First-principles data

[MACE-MPA-0 (machine-learned potential)] Sc4Sb2GeP (P-3m1): volume = 22 Å³/atom
[DFT-HSE06] Pt2SbN3 (P21) (remark: doubtful): theoretical smallest direct gap = 0.565 eV
[DFT-r2SCAN] Mn4CoPtNi4 (P4/m) (remark: not the ground state; doubtful: the run may have ended in a false, metastable or unconverged electronic or spin state): density of states within about 0.2 eV of the Fermi level = 0.657 states/eV per atom, spin polarisation near the Fermi level = -35.53 %, largest spin moment on one atom = 3.610 μB
[r²SCAN+D3(BJ)] Ag2SnCl6 (R-3), -2% biaxial strain in the (0001) plane: electron effective mass = 0.60 m_e
[MACE-MPA-0 (machine-learned potential)] Mo2NiCo (P4/mmm): volume = 13 Å³/atom
[DFT-PBEsol] BaAg2CuF8 (I-4), 10 GPa: volume = 12 Å³/atom
[vdW-DF3-opt2] Ca2CdPSb (Cmc21), under uniaxial strain of -1% in the [100] direction: theoretical smallest direct gap = 0.678 eV
[TASK] C6H2B2Cl2O4 (P-1) (remark: doubtful): hole mass (harmonic mean over directions) = 2.304 m_e